germanium-I, neutral vacancy (V_Ge), relative to the pure elements, supercell of 54 atoms | GFN1-xTB (tight binding) | ΔEf: 0.64 eV; vs measured: Ge (Fd-3m): vacancy formation energy = 192.9 kJ/mol, or 1.999 eV
AlIn₅PAs₅ in #1, neutral antisite P on the In sublattice (P_In) (site 3 of 5), relative to the pure elements, supercell of 24 atoms | PBEsol (remark: doubtful) | ΔEf: 1.94 eV
InGa3Sb4 in P-43m, neutral Ga-on-Sb antisite, 32-atom cell, from the pure elements | PET-OMAD-S (machine-learned potential) | ΔEf: 1.17 eV
ordered W₀.₅Mo₀.₅O₃ in #129, neutral antisite W on the Mo sublattice (W_Mo), relative to the pure elements, supercell of 32 atoms | r²SCAN (remark: doubtful: it includes the strain energy of another functional's geometry) | ΔEf: -0.87 eV
PtSTe in P3m1, neutral Pt-on-S antisite, 27-atom cell, from the pure elements | PBE+D3(BJ) | ΔEf: 0.46 eV
epsilon-hafnium(II) hydride in #139, neutral interstitial Hf (Hfᵢ), supercell of 24 atoms, under hydrogen-rich conditions | optB88-vdW (remark: doubtful: it includes the strain energy of another functional's geometry) | ΔEf: 10.99 eV
Cd₃SSe₂ in #8, neutral Cd vacancy (V_Cd) (site 4 of 6), relative to the pure elements, supercell of 36 atoms | r2SCAN+D3(BJ) (remark: doubtful: it includes the strain energy of another functional's geometry) | ΔEf: 4.06 eV
BiSb₃Te₆ in #8, neutral Te vacancy (V_Te) (site 2 of 6), relative to the pure elements, supercell of 30 atoms | RPBE+D3 (remark: doubtful: it includes the strain energy of another functional's geometry) | ΔEf: 1.63 eV